Task: estimate the r2SCAN result for LaGd (P63/mmc).
Answer: maximum on-site magnetic moment 7.72 μB, J_s 0.00 T, absolute value of the spin polarization at E_F 0.00 % and E(lowest non-FM order) − E(FM) -122 meV per magnetic atom

Task: estimate the r2SCAN result for Lu15TaW7TcO48 (P1) (remark: the magnetic order is undecided).
Answer: maximum on-site magnetic moment 1.67 μB, J_s 0.04 T and E(lowest non-FM order) − E(FM) -0.8 meV per magnetic atom